Computed values

r2SCAN meta-GGA predicts that Sc substituting for Y in Mg2YAu (F-43m) (1 in 8) has a cell length a of 6.953 Å, an avg. dopant–NN distance (8 neighbors) of 2.902 Å and a volumetric strain based on volume per atom of -1.187 %. r2SCAN meta-GGA gives P substituting for Sn in Sr2SnO4 (P4_2/ncm, #138) (site fraction 1/4) a cell length a of 5.660 Å, a cell length c of 12.53 Å, an avg. dopant–NN distance (6 neighbors) of 1.771 Å and a volumetric strain based on volume per atom of -3.611 %. r2SCAN meta-GGA predicts that ZnAl4GeN6 (Cm) has a cell length a of 5.421 Å, a cell length b of 9.392 Å and a cell length c of 5.064 Å. DFT (PBEsol) gives P substituting for Mo in scheelite-type BaMoO4 (I41/a) (1 in 4) a cell length a of 5.500 Å, a cell length c of 12.71 Å, an avg. dopant–NN distance (4 neighbors) of 1.552 Å and a volumetric strain based on volume per atom of -2.051 %. r2SCAN meta-GGA gives P substituting for Te in CdAlSbTe (R3m, #160) (site fraction 1/7) a cell length a of 4.433 Å, a cell length c of 22.03 Å, an avg. dopant–NN distance (4 neighbors) of 2.462 Å and a volumetric strain based on volume per atom of -2.299 %. r2SCAN meta-GGA predicts that Ge substituting for In in HfPdIn2 (P4/mmm) (1 in 16) has a cell length a of 3.186 Å, a cell length c of 7.572 Å, an avg. dopant–NN distance (13 neighbors) of 3.011 Å and a volumetric strain based on volume per atom of -0.851 %. DFT (PBEsol) predicts that Co substituting for Ru in NbRuPt2 (P4/mmm, #123) (site fraction 1/8) has a cell length a of 3.841 Å, a cell length c of 4.017 Å, an avg. dopant–NN distance (12 neighbors) of 2.741 Å and a volumetric strain based on volume per atom of -0.529 %. r2SCAN meta-GGA predicts that Mo substituting for Al in Pt3Al (Pm-3m, #221) (site fraction 1/8) has a cell length a of 3.899 Å, an avg. dopant–NN distance (12 neighbors) of 2.737 Å and a volumetric strain based on volume per atom of 0.623 %. rev-vdW-DF2 gives Cl substituting for Se (next to 2 Nb and 1 Rh) in RhNbSe2Te2 (Pm) (1 in 8) a cell length a of 6.157 Å, a cell length b of 3.647 Å, a cell length c of 6.425 Å, an avg. dopant–NN distance (3 neighbors) of 2.570 Å and a volumetric strain based on volume per atom of 1.004 %. HSE06 hybrid DFT predicts that B4PAsSb2 (I-42m, #121) has a cell length a of 4.924 Å and a cell length c of 9.932 Å. r2SCAN meta-GGA gives In10Al4SiSb13 (P1, #1) a cell length a of 7.821 Å, a cell length b of 7.846 Å and a cell length c of 16.30 Å. r2SCAN meta-GGA predicts that ZrNH (P4/nmm, #129) has a cell length a of 3.726 Å, a cell length c of 5.047 Å, a calculated density of 5.037 g/cm3, a mean nearest-neighbour distance of 2.212 Å and a mean interatomic distance between zirconium and its 8 nearest neighbouring atoms of 2.260 Å.